DFT results

According to r2SCAN+rVV10, TlPO3 (space group No. 114) has a total magnetic moment per atom of 0.00 μB per atom.
According to r2SCAN, Ti2ScCsO6 (space group No. 44) (temperature: 300) has a largest eigenvalue of κ_lat (r2SCAN, phonon BTE, T = 300 K) of 5.62 W/mK, an isotopically pure average lattice thermal conductivity at 300 K (r2SCAN, BTE) of 3.52 W/mK, a r2SCAN BTE 4ph share of heat-carrying phonon scattering at T = 300 K of 9 % and a thermal-conductivity-weighted median phonon mean free path at 300 K from r2SCAN BTE calculations of 5.4 nm.
According to r2SCAN, NH4BI4 (space group I41/a) has a volume per atom of 25.0 Å³/atom.
According to r2SCAN, Tc3N (space group No. 187) has a total magnetic moment per atom of 0.00 μB per atom.